Relaxed structures from a DFT study of interstitial Ru in MgZn7Se8 (F-43m)

They can include metastable forms and reference structures, such as a clean host or a free molecule. Learned potentials proposed many of the starting structures, and made any amorphous part.

A periodic cell (Mg4RuSe32Zn28, charge +2), relaxed in r2SCAN:
65
Lattice="0 11.4043 0 -11.4043 0 0 0 0 11.4043" pbc="T T T"
Zn -8.585 8.586 0.005
Mg -11.376 11.385 0.043
Se -4.253 1.497 1.435
Se -7.011 4.255 1.448
Ru -4.267 4.264 1.443
Se -1.486 4.26 1.446
Se -9.954 7.101 1.425
Se -7.094 9.962 1.427
Se -9.914 1.482 1.469
Se -4.247 7.013 1.469
Se -1.478 9.923 1.464
Zn -11.363 8.566 2.831
Zn -8.561 11.363 2.837
Zn -11.391 2.805 2.899
Zn -8.513 5.729 2.885
Zn -5.733 8.512 2.887
Zn -2.807 11.39 2.897
Zn -5.807 2.71 3.003
Zn -2.7 5.806 3.015
Se -9.914 4.238 4.221
Se -4.258 4.272 4.219
Se -4.234 9.916 4.22
Se -7.215 1.388 4.314
Se -1.403 1.404 4.302
Se -7.135 7.137 4.314
Se -1.376 7.227 4.314
Se -9.973 9.977 4.273
Zn -2.807 2.809 5.722
Zn -8.559 2.867 5.741
Mg -11.38 5.66 5.725
Zn -5.728 5.729 5.72
Zn -8.572 8.572 5.73
Zn -2.866 8.557 5.743
Zn -11.379 11.38 5.73
Mg -5.652 11.385 5.724
Se -9.97 1.432 7.129
Se -9.958 7.161 7.147
Se -7.155 9.964 7.145
Se -1.427 9.976 7.129
Se -4.236 1.486 7.195
Se -1.485 4.246 7.194
Se -7.096 4.273 7.152
Se -4.27 7.101 7.153
Zn -11.362 2.874 8.54
Zn -8.588 5.699 8.521
Zn -11.381 8.573 8.536
Zn -5.692 8.595 8.52
Zn -8.575 11.377 8.538
Zn -2.865 11.364 8.545
Zn -5.737 2.813 8.604
Zn -2.825 5.729 8.616
Se -7.252 7.264 9.842
Se -1.372 1.386 9.877
Se -9.957 9.958 9.948
Se -7.145 1.393 9.977
Se -9.96 4.285 10.008
Se -1.393 7.148 9.976
Se -4.271 9.965 10.011
Se -4.242 4.233 10.103
Mg -5.849 5.864 11.247
Zn -2.686 2.693 11.301
Zn -5.724 0.005 11.387
Zn -8.523 2.826 11.382
Zn -0.007 5.728 11.389
Zn -2.83 8.509 11.395

A periodic cell (Mg4RuSe32Zn28, charge +1, net moment 1 μB), relaxed in r2SCAN:
65
Lattice="0 11.4043 0 -11.4043 0 0 0 0 11.4043" pbc="T T T"
Mg -11.386 0.029 0.016
Se -4.295 1.239 1.438
Se -7.03 4.272 1.435
Ru -4.279 4.278 1.446
Se -1.53 4.252 1.443
Se -9.999 7.068 1.415
Se -4.273 7.259 1.438
Se -1.428 9.934 1.447
Se -7.196 9.955 1.417
Se -9.942 1.526 1.456
Zn -8.597 0.004 2.829
Zn -11.369 8.549 2.829
Zn -5.738 2.65 2.884
Zn -0.041 2.832 2.89
Zn -8.525 5.697 2.857
Zn -2.815 5.884 2.907
Zn -5.752 8.595 2.879
Zn -2.817 11.304 2.899
Se -9.948 4.244 4.223
Se -4.28 4.275 4.201
Se -7.218 1.43 4.274
Se -1.439 1.398 4.289
Se -7.15 7.14 4.282
Se -1.428 7.216 4.277
Se -4.262 9.927 4.287
Se -9.994 9.992 4.265
Mg -5.694 0.029 5.727
Zn -2.841 2.843 5.682
Zn -8.586 2.866 5.725
Zn -5.739 5.701 5.676
Mg -0.01 5.682 5.705
Zn -2.886 8.533 5.749
Zn -8.588 8.569 5.703
Zn -0.016 11.381 5.721
Se -10.006 1.434 7.125
Se -7.133 4.279 7.138
Se -4.302 7.079 7.144
Se -9.984 7.175 7.143
Se -7.19 9.976 7.127
Se -1.458 9.977 7.126
Se -4.26 1.524 7.181
Se -1.502 4.258 7.174
Zn -2.883 0.002 8.521
Zn -0.011 2.877 8.539
Zn -8.61 5.7 8.52
Zn -5.738 8.574 8.488
Zn -0.03 8.562 8.543
Zn -8.588 11.398 8.537
Zn -5.747 2.857 8.612
Zn -2.87 5.696 8.621
Se -1.442 1.426 9.903
Se -7.27 7.249 9.855
Se -9.991 9.966 9.928
Se -4.297 9.967 9.924
Se -7.149 1.4 9.98
Se -9.993 4.282 9.989
Se -1.438 7.138 9.979
Se -4.286 4.256 10.097
Mg -5.806 5.926 11.311
Zn -2.86 2.623 11.38
Zn -8.519 2.868 11.382
Zn -0.072 5.68 11.395
Zn -8.653 8.56 11.397
Zn -2.842 8.602 11.366
Zn -5.763 11.309 11.364

A periodic cell (Mg4RuSe32Zn28, net moment 2 μB), relaxed in r2SCAN with forces of up to 0.11 eV/Å left:
65
Lattice="0 11.4043 0 -11.4043 0 0 0 0 11.4043" pbc="T T T"
Zn -5.74 0.007 0.007
Zn -2.883 2.853 0.008
Zn -2.857 8.525 0.036
Zn -8.587 8.571 0.005
Se -4.301 1.432 1.422
Se -9.986 1.467 1.425
Se -7.197 4.263 1.418
Se -1.451 4.279 1.412
Se -10.009 7.133 1.404
Se -7.158 9.981 1.426
Se -4.279 7.159 1.472
Se -1.481 9.959 1.46
Zn -8.606 0.003 2.815
Zn -0.031 2.849 2.832
Zn -5.731 2.884 2.804
Zn -8.588 5.704 2.825
Zn -2.887 5.686 2.832
Zn -0.009 8.576 2.827
Zn -2.88 0.005 2.862
Zn -5.745 8.552 2.868
Se -7.255 1.537 4.158
Se -9.993 4.266 4.215
Se -1.465 7.152 4.197
Se -4.297 9.97 4.242
Se -1.442 1.431 4.263
Se -4.3 4.266 4.253
Se -7.161 7.111 4.265
Se -9.993 9.985 4.256
Mg -5.836 0.102 5.589
Zn -0.019 0.003 5.679
Zn -2.881 2.834 5.688
Zn -8.615 2.883 5.683
Zn -5.743 5.672 5.679
Mg -0.026 5.714 5.699
Zn -2.816 8.474 5.665
Zn -8.558 8.567 5.682
Se -9.994 1.428 7.106
Se -4.299 1.453 7.123
Se -1.477 4.23 7.139
Se -7.164 4.264 7.113
Se -4.298 7.038 7.128
Se -9.951 7.167 7.141
Se -7.173 9.967 7.126
Ru -4.273 9.961 7.132
Se -1.374 9.965 7.131
Zn -5.74 2.831 8.543
Zn -0.008 2.857 8.521
Zn -8.585 5.692 8.526
Zn -8.567 11.397 8.531
Zn -2.818 0.031 8.616
Zn -2.859 5.659 8.563
Zn -5.742 8.478 8.609
Zn -0.007 8.518 8.57
Se -1.466 1.491 9.942
Se -4.272 4.22 9.94
Se -7.214 7.15 9.949
Se -9.96 9.945 9.932
Se -7.158 1.42 9.973
Se -10.005 4.282 9.957
Se -1.454 7.115 9.979
Se -4.293 9.958 10.051
Zn -8.587 2.853 11.38
Mg -5.713 5.709 11.386
Zn -0.029 5.695 11.391
Mg -0.028 11.395 11.382

A periodic cell (Mg4RuSe32Zn28, charge -2), relaxed in r2SCAN with forces of up to 0.14 eV/Å left:
65
Lattice="0 11.4043 0 -11.4043 0 0 0 0 11.4043" pbc="T T T"
Zn -8.675 2.824 0.046
Mg -11.396 0.126 0.074
Se -7.079 9.933 1.234
Se -4.147 7.095 1.336
Se -4.32 1.475 1.394
Se -7.178 4.255 1.391
Se -1.418 4.283 1.396
Se -10.031 7.192 1.364
Se -1.487 10 1.449
Se -9.876 1.409 1.535
Zn -8.605 5.708 2.714
Zn -5.656 8.385 2.684
Zn -2.911 0.05 2.823
Zn -11.368 2.8 2.767
Zn -2.824 5.69 2.837
Zn -5.749 2.887 2.857
Zn -0.031 8.604 2.854
Zn -7.612 10.437 3.636
Se -7.2 1.531 4.223
Se -1.463 1.491 4.237
Se -10.004 4.259 4.178
Se -1.473 7.182 4.231
Se -4.284 4.318 4.255
Se -10.084 10.054 4.254
Se -7.506 6.812 4.524
Se -4.102 10.134 4.451
Ru -6.227 8.881 4.921
Mg -5.776 0.117 5.749
Zn -0.042 0.074 5.662
Zn -8.585 2.91 5.655
Zn -2.864 2.892 5.675
Zn -5.739 5.709 5.683
Mg -11.339 5.78 5.671
Zn -2.799 8.604 5.736
Zn -8.628 8.726 5.753
Se -10.016 1.498 7.106
Se -1.452 4.315 7.109
Se -4.299 7.17 7.107
Se -4.235 1.543 7.186
Se -7.147 4.264 7.155
Se -9.978 7.249 7.214
Se -1.386 10.04 7.155
Se -7.146 10.065 7.335
Zn -2.848 0.045 8.524
Zn -0.035 2.914 8.534
Zn -8.581 5.722 8.516
Zn -2.866 5.738 8.513
Zn -8.621 0.108 8.599
Zn -5.728 2.879 8.572
Zn -5.704 8.594 8.586
Zn -0.013 8.619 8.591
Se -1.47 1.51 9.935
Se -4.237 4.28 9.918
Se -7.185 7.163 9.911
Se -1.445 7.165 9.947
Se -7.161 1.508 9.989
Se -10.004 4.315 9.963
Se -10.012 10.035 9.969
Se -4.239 10.031 9.958
Zn -5.735 0.039 11.344
Zn -8.59 8.601 11.329
Zn -2.873 2.885 11.395
Mg -5.726 5.711 11.357
Zn -0.036 5.733 11.374
Zn -2.824 8.617 11.37

A periodic cell (Mg8RuSe64Zn56, charge +2), relaxed in r2SCAN:
129
Lattice="-11.4043 0 11.4043 0 11.4043 11.4043 -11.4043 11.4043 0" pbc="T T T"
Mg -0.018 0.015 0.018
Zn -2.831 2.831 0.018
Zn -2.831 0.02 2.83
Zn -0.019 2.831 2.83
Zn -5.693 2.854 2.854
Zn -8.544 5.699 2.861
Zn -2.854 5.693 2.854
Zn -5.698 8.545 2.859
Zn -11.397 8.559 2.853
Zn -8.56 11.398 2.852
Se -4.276 4.275 4.277
Se -7.126 7.126 4.276
Se -9.973 9.971 4.276
Se -12.828 12.825 4.279
Zn -8.544 2.861 5.698
Zn -2.855 2.854 5.693
Mg -11.396 5.699 5.703
Zn -5.703 5.703 5.703
Zn -8.549 8.549 5.706
Zn -2.86 8.544 5.697
Zn -14.25 8.588 5.666
Zn -11.399 11.399 5.69
Mg -5.701 11.393 5.702
Zn -8.587 14.251 5.666
Se -7.127 4.274 7.127
Se -4.276 7.126 7.126
Se -12.834 9.967 7.126
Se -9.968 12.832 7.125
Se -9.944 7.157 7.158
Se -7.159 9.942 7.159
Se -15.657 12.854 7.153
Se -12.857 15.654 7.154
Zn -5.699 2.861 8.544
Zn -8.549 5.707 8.548
Zn -2.862 5.699 8.543
Zn -11.392 8.549 8.548
Zn -5.707 8.548 8.549
Zn -14.222 11.439 8.524
Zn -8.549 11.392 8.548
Zn -11.438 14.223 8.524
Zn -11.398 2.853 8.56
Zn -14.253 5.669 8.585
Zn -2.853 11.399 8.559
Zn -5.668 14.251 8.585
Zn -16.932 8.684 8.684
Zn -8.685 16.931 8.684
Se -7.158 7.156 9.945
Se -9.944 9.943 9.943
Se -15.645 15.644 9.941
Se -9.973 4.274 9.973
Se -12.834 7.124 9.968
Se -4.276 9.971 9.973
Se -18.531 12.819 9.963
Se -7.126 12.832 9.967
Se -12.862 12.861 9.952
Se -12.821 18.528 9.962
Se -15.596 10.05 10.054
Se -10.051 15.595 10.052
Zn -8.561 2.852 11.397
Zn -11.4 5.691 11.398
Mg -5.702 5.698 11.396
Zn -14.223 8.523 11.438
Zn -8.549 8.549 11.39
Zn -19.985 8.582 11.402
Zn -2.853 8.56 11.396
Zn -17.131 11.434 11.432
Mg -11.399 11.397 11.4
Zn -5.691 11.4 11.397
Zn -8.524 14.223 11.437
Zn -14.258 14.261 11.398
Zn -11.432 17.131 11.431
Se -12.828 4.277 12.828
Se -9.969 7.124 12.833
Se -18.53 9.962 12.821
Se -7.126 9.967 12.833
Se -15.676 12.829 12.829
Se -4.28 12.826 12.827
Se -12.83 15.676 12.83
Se -9.962 18.528 12.821
Se -15.656 7.151 12.855
Se -12.863 9.95 12.863
Se -21.341 12.86 12.862
Se -9.951 12.862 12.862
Se -18.567 15.652 12.867
Se -7.154 15.654 12.856
Se -15.655 18.564 12.866
Se -12.863 21.338 12.863
Zn -8.587 5.669 14.249
Zn -11.439 8.523 14.222
Zn -5.668 8.588 14.248
Zn -8.524 11.439 14.222
Zn -17.13 14.227 14.228
Zn -14.228 17.13 14.228
Zn -14.26 11.401 14.259
Zn -11.399 14.262 14.258
Se -15.645 9.941 15.645
Se -10.054 10.05 15.596
Se -21.369 15.636 15.636
Se -15.616 15.612 15.616
Se -9.941 15.644 15.645
Se -15.637 21.367 15.636
Se -12.855 7.151 15.657
Se -12.829 12.83 15.676
Se -18.565 12.864 15.655
Se -7.153 12.854 15.657
Se -12.866 18.563 15.655
Se -18.527 18.528 15.766
Zn -8.685 8.684 16.932
Zn -16.978 16.977 16.974
Zn -11.433 11.434 17.13
Zn -14.228 14.228 17.129
Mg -22.791 17.098 17.101
Mg -17.1 22.789 17.1
Se -12.822 9.962 18.53
Se -9.963 12.82 18.53
Se -18.53 15.765 18.529
Ru -18.546 18.547 18.546
Se -15.768 18.529 18.526
Se -15.655 12.865 18.565
Se -12.868 15.652 18.567
Se -21.233 18.566 18.572
Se -18.569 21.231 18.57
Zn -11.403 8.582 19.984
Zn -8.582 11.402 19.985
Se -18.571 18.566 21.233
Se -12.862 12.86 21.342
Se -15.637 15.635 21.368
Se -21.361 21.36 21.361
Mg -17.101 17.098 22.791

A periodic cell (Mg8RuSe64Zn56, net moment 2 μB), relaxed in r2SCAN:
129
Lattice="-11.4043 0 11.4043 0 11.4043 11.4043 -11.4043 11.4043 0" pbc="T T T"
Zn -0.013 2.833 2.836
Zn -8.569 11.39 2.836
Zn -5.703 2.85 2.853
Zn -8.554 5.701 2.852
Zn -2.851 5.702 2.853
Zn -5.702 8.55 2.852
Se -4.276 4.272 4.278
Se -7.128 7.123 4.278
Se -9.983 9.964 4.275
Se -12.838 12.822 4.277
Zn -8.553 2.85 5.703
Zn -5.702 5.701 5.704
Zn -2.85 8.548 5.707
Zn -14.243 8.562 5.691
Zn -8.554 8.55 5.704
Zn -11.42 11.386 5.688
Mg -5.694 11.394 5.711
Zn -14.257 14.254 5.704
Mg -11.405 17.106 5.71
Zn -8.618 14.188 5.772
Se -7.128 4.272 7.13
Se -4.275 7.122 7.131
Se -12.831 9.972 7.134
Se -9.945 7.155 7.161
Se -7.158 9.934 7.165
Se -10.01 12.79 7.163
Se -15.649 12.86 7.161
Se -12.867 15.644 7.164
Zn -5.701 2.85 8.553
Zn -14.241 5.685 8.569
Zn -8.552 5.702 8.554
Zn -11.4 8.548 8.551
Zn -5.699 8.548 8.556
Zn -17.121 8.564 8.569
Zn -0.003 8.552 8.555
Zn -14.258 11.406 8.551
Zn -8.537 11.386 8.571
Zn -2.849 11.4 8.557
Zn -5.691 14.243 8.566
Zn -11.418 14.266 8.569
Zn -14.255 17.105 8.555
Zn -8.563 17.115 8.564
Se -7.157 7.156 9.945
Se -9.948 9.939 9.947
Se -12.862 12.853 9.948
Se -15.645 15.644 9.943
Se -9.981 4.271 9.972
Se -12.829 7.127 9.981
Se -15.676 9.973 9.979
Se -4.275 9.973 9.98
Se -18.533 12.822 9.971
Se -7.127 12.823 9.989
Se -9.982 15.677 9.986
Se -12.831 18.528 9.979
Zn -8.57 2.833 11.392
Zn -11.416 5.687 11.393
Zn -14.259 8.548 11.409
Zn -8.539 8.563 11.393
Zn -2.85 8.552 11.403
Zn -17.122 11.386 11.39
Mg -11.401 11.4 11.408
Zn -5.699 11.403 11.406
Mg -0.007 11.391 11.398
Zn -2.851 14.249 11.405
Zn -14.242 14.265 11.392
Zn -8.554 14.255 11.408
Mg -17.1 17.105 11.405
Zn -11.405 17.106 11.406
Mg -5.702 17.101 11.405
Zn -8.557 19.953 11.404
Se -12.839 4.27 12.829
Se -10.007 7.154 12.804
Se -18.534 9.964 12.827
Se -7.127 9.983 12.829
Se -15.648 12.79 12.801
Se -4.276 12.826 12.833
Se -18.573 15.636 12.818
Se -12.824 15.676 12.828
Se -9.979 18.527 12.832
Se -15.649 7.155 12.865
Se -12.863 9.94 12.861
Se -21.361 12.848 12.853
Se -9.945 12.86 12.864
Se -7.161 15.644 12.866
Se -15.644 18.564 12.861
Se -12.865 21.343 12.864
Zn -8.606 5.771 14.204
Zn -5.688 8.568 14.243
Zn -17.038 14.19 14.193
Zn -14.247 17.114 14.249
Zn -11.417 8.564 14.271
Zn -14.239 11.386 14.273
Zn -8.553 11.408 14.257
Zn -2.851 11.402 14.254
Zn -11.402 14.255 14.255
Zn -11.407 19.953 14.254
Se -18.571 12.805 15.644
Se -21.397 15.636 15.641
Se -9.944 15.644 15.649
Se -12.856 18.563 15.649
Se -15.641 21.354 15.649
Se -12.865 7.156 15.653
Se -15.645 9.934 15.652
Se -9.981 9.983 15.683
Se -12.821 12.822 15.683
Se -7.159 12.861 15.651
Ru -18.53 15.672 15.688
Se -15.627 15.674 15.683
Se -18.531 18.59 15.684
Zn -8.566 8.567 17.122
Zn -11.404 11.403 17.112
Zn -14.243 14.241 17.121
Mg -11.404 17.101 17.107
Mg -17.106 22.804 17.108
Zn -17.048 17.168 17.166
Se -12.831 9.973 18.535
Se -9.977 12.827 18.534
Se -15.644 12.855 18.571
Se -12.855 15.642 18.572
Se -18.533 15.675 18.588
Se -21.354 18.565 18.57
Se -15.65 18.556 18.566
Se -18.566 21.355 18.573
Zn -8.557 11.402 19.959
Zn -11.405 14.249 19.96
Se -21.35 21.343 21.349
Se -12.864 12.857 21.351
Se -15.643 15.641 21.359
Se -18.566 18.564 21.359

A periodic cell (Mg8RuSe64Zn56, charge +1, net moment 1 μB), relaxed in r2SCAN:
129
Lattice="-11.4043 0 11.4043 0 11.4043 11.4043 -11.4043 11.4043 0" pbc="T T T"
Mg -0.009 0.005 0.009
Zn -2.837 2.836 0.011
Zn -2.839 0.01 2.838
Zn -0.012 2.834 2.833
Zn -8.547 5.702 2.845
Zn -2.882 5.687 2.827
Zn -5.714 8.545 2.835
Zn -11.373 8.569 2.828
Se -4.291 4.266 4.269
Se -7.131 7.125 4.271
Se -9.959 9.982 4.266
Se -12.828 12.826 4.273
Zn -2.882 2.827 5.686
Mg -11.38 5.691 5.695
Zn -5.712 5.698 5.697
Mg -0.094 5.664 5.667
Zn -14.143 8.587 5.664
Zn -8.549 8.553 5.701
Zn -2.885 8.553 5.687
Zn -11.372 11.425 5.684
Mg -5.706 11.408 5.703
Se -7.132 4.268 7.126
Se -4.289 7.123 7.125
Se -12.777 10 7.132
Se -9.953 12.853 7.123
Se -9.937 7.156 7.157
Se -7.16 9.946 7.157
Se -15.674 12.829 7.15
Se -12.909 15.616 7.165
Zn -5.716 2.835 8.541
Zn -14.227 11.426 8.528
Zn -8.54 11.413 8.547
Zn -11.436 14.226 8.532
Zn -11.373 2.826 8.569
Zn -14.143 5.664 8.588
Zn -8.549 5.702 8.552
Zn -2.886 5.689 8.553
Zn -16.876 8.579 8.574
Zn -11.367 8.56 8.557
Zn -5.712 8.551 8.552
Zn -0.121 8.58 8.579
Zn -2.884 11.427 8.567
Zn -8.773 17.042 8.59
Se -7.16 7.155 9.948
Se -15.673 15.627 9.946
Se -9.96 4.264 9.982
Se -12.776 7.131 10.001
Se -15.616 10.011 10.015
Se -9.919 9.954 9.953
Se -4.294 9.979 9.98
Se -18.542 12.8 9.965
Se -12.866 12.856 9.953
Se -7.117 12.851 9.967
Se -10.045 15.624 10.027
Se -12.886 18.518 10.004
Zn -11.372 5.685 11.423
Zn -14.227 8.528 11.426
Zn -8.541 8.549 11.409
Zn -2.885 8.567 11.426
Zn -17.117 11.413 11.412
Mg -11.401 11.396 11.399
Zn -5.707 11.407 11.405
Zn -19.949 14.248 11.406
Zn -8.537 14.233 11.425
Zn -14.263 14.256 11.396
Mg -17.11 17.103 11.409
Zn -11.437 17.126 11.428
Se -12.828 4.272 12.828
Se -15.675 7.149 12.832
Se -18.541 9.964 12.802
Se -15.679 12.825 12.826
Se -4.278 12.825 12.828
Se -12.836 15.669 12.83
Se -7.153 15.653 12.847
Se -9.954 18.532 12.801
Se -9.953 7.121 12.853
Se -12.866 9.95 12.86
Se -7.119 9.966 12.851
Se -21.344 12.858 12.859
Se -9.955 12.859 12.862
Se -18.567 15.651 12.877
Se -15.673 18.565 12.888
Se -12.864 21.345 12.861
Zn -11.435 8.53 14.228
Zn -19.948 11.409 14.249
Zn -8.536 11.426 14.233
Zn -17.117 14.238 14.24
Zn -14.23 17.127 14.233
Zn -14.265 11.399 14.255
Zn -5.708 14.249 14.25
Zn -11.402 14.259 14.257
Zn -19.962 17.086 14.292
Zn -17.09 19.978 14.303
Se -12.909 7.162 15.619
Se -15.672 9.947 15.63
Se -10.046 10.024 15.626
Se -21.38 15.646 15.646
Se -15.621 15.636 15.639
Se -9.929 15.635 15.638
Se -12.811 18.556 15.617
Se -12.836 12.828 15.67
Se -7.151 12.842 15.657
Se -18.567 12.876 15.656
Se -15.608 21.347 15.659
Se -18.529 18.526 15.781
Zn -8.77 8.587 17.039
Zn -11.437 11.429 17.125
Zn -14.23 14.232 17.126
Zn -8.546 14.247 17.105
Zn -19.963 14.297 17.085
Zn -16.901 17.07 17.068
Mg -17.121 22.745 17.105
Se -12.887 10.002 18.52
Se -9.955 12.798 18.534
Se -18.532 15.782 18.528
Ru -18.565 18.532 18.532
Se -15.506 18.521 18.525
Se -15.673 12.888 18.568
Se -12.812 15.613 18.56
Se -21.514 18.564 18.563
Se -18.575 21.223 18.569
Zn -17.089 14.31 19.976
Zn -19.975 22.753 19.974
Se -18.573 18.566 21.224
Se -12.862 12.857 21.349
Se -21.399 21.333 21.335
Se -15.606 15.657 21.352
Mg -17.122 17.102 22.75
Zn -19.972 19.974 22.752

A periodic cell (Mg8RuSe64Zn56, charge -1, net moment 1 μB), relaxed in r2SCAN:
129
Lattice="-11.4043 0 11.4043 0 11.4043 11.4043 -11.4043 11.4043 0" pbc="T T T"
Mg -5.698 5.702 0.005
Zn -8.613 11.316 2.794
Zn -2.839 0.018 2.853
Zn -5.699 2.852 2.857
Zn -8.551 5.702 2.853
Se -4.27 4.27 4.282
Se -7.124 7.124 4.279
Se -10.006 9.939 4.28
Se -12.824 12.83 4.277
Zn -8.643 14.212 5.63
Zn -8.549 2.852 5.706
Mg -11.401 5.701 5.704
Zn -5.697 5.697 5.708
Zn -8.551 8.549 5.713
Zn -14.229 8.6 5.701
Mg -17.1 11.412 5.71
Zn -11.411 11.398 5.706
Mg -5.686 11.388 5.717
Zn -14.245 14.254 5.709
Se -7.124 4.27 7.135
Se -4.274 7.123 7.134
Se -12.812 9.98 7.145
Se -9.99 12.781 7.137
Se -9.941 7.15 7.167
Se -7.157 9.934 7.17
Se -15.636 12.861 7.171
Se -12.855 15.649 7.164
Zn -11.396 14.241 8.542
Zn -8.555 0.022 8.569
Zn -11.392 2.864 8.571
Zn -14.217 5.702 8.592
Zn -8.548 5.699 8.577
Zn -11.391 8.546 8.577
Zn -5.715 8.538 8.567
Zn -17.106 8.603 8.582
Zn -0.021 8.564 8.554
Zn -14.242 11.402 8.565
Zn -8.556 11.386 8.571
Zn -5.701 14.232 8.635
Zn -17.1 14.253 8.562
Zn -14.258 17.094 8.552
Zn -8.638 17.182 8.583
Se -9.987 4.287 9.99
Se -12.798 7.123 10.009
Se -7.169 7.164 9.96
Se -9.938 9.93 9.962
Se -15.661 9.98 9.996
Se -4.278 9.979 9.973
Se -18.532 12.832 9.987
Se -7.13 12.781 10.029
Se -12.851 12.859 9.952
Se -15.644 15.646 9.954
Se -9.993 15.673 9.993
Se -12.836 18.528 9.979
Zn -14.24 2.863 11.422
Zn -8.574 2.857 11.406
Mg -5.727 5.688 11.415
Zn -14.23 8.547 11.417
Zn -2.86 8.559 11.392
Zn -17.105 11.393 11.395
Mg -11.398 11.386 11.408
Zn -5.703 11.379 11.435
Mg -0.014 11.393 11.394
Zn -14.262 14.237 11.406
Zn -8.553 14.248 11.408
Zn -11.413 17.097 11.4
Zn -8.563 19.943 11.392
Zn -11.318 5.788 11.493
Zn -8.633 8.483 11.475
Se -12.822 4.288 12.822
Se -18.53 9.939 12.804
Se -7.144 9.977 12.821
Se -21.367 12.84 12.848
Se -15.661 12.767 12.808
Se -4.271 12.833 12.834
Se -18.587 15.631 12.827
Se -12.819 15.672 12.815
Se -9.986 18.52 12.827
Se -15.675 18.592 12.842
Se -9.877 7.046 12.934
Se -15.64 7.153 12.867
Se -12.842 9.928 12.87
Se -9.945 12.859 12.864
Se -7.159 15.647 12.865
Se -12.871 21.345 12.86
Zn -11.409 2.854 14.234
Zn -11.335 8.484 14.182
Zn -17.166 14.188 14.153
Zn -14.24 17.168 14.178
Zn -11.424 19.941 14.249
Zn -14.233 5.7 14.262
Zn -17.094 8.55 14.259
Zn -5.703 8.609 14.253
Zn -14.23 11.38 14.255
Zn -8.552 11.394 14.258
Zn -11.402 14.248 14.254
Zn -18.989 16.291 15.228
Se -15.449 15.49 15.481
Se -12.852 7.166 15.642
Se -18.595 12.701 15.609
Se -21.396 15.638 15.619
Se -9.943 15.646 15.648
Se -15.636 9.934 15.653
Se -9.989 9.98 15.668
Se -12.778 12.78 15.68
Se -7.158 12.863 15.652
Se -12.873 18.56 15.653
Se -18.492 18.694 15.728
Se -15.626 21.382 15.652
Ru -17.482 15.028 16.749
Mg -11.395 5.693 17.084
Zn -14.244 8.538 17.099
Zn -8.561 8.613 17.113
Zn -11.375 11.38 17.11
Zn -14.178 14.23 17.105
Zn -17.024 17.345 17.202
Se -12.84 9.982 18.535
Se -9.977 12.835 18.541
Se -21.377 18.599 18.545
Se -15.649 12.884 18.566
Se -12.846 15.649 18.58
Se -15.588 18.63 18.626
Se -18.563 21.385 18.591
Se -18.725 15.51 18.782
Zn -14.261 11.416 19.958
Se -18.558 18.567 21.348
Se -21.355 21.347 21.347
Se -12.864 12.864 21.352
Se -15.631 15.651 21.371
